Simulation summary

HSE predicts that B1 GaAs has a computed band gap of 0.00 eV. In experiments on GaAs (phase not stated), the band gap is 1.4 eV (direct, absorption edge).
r²SCAN predicts that Nb2Ru intermetallic in P-3m1 has a formation energy of -0.28 eV per atom.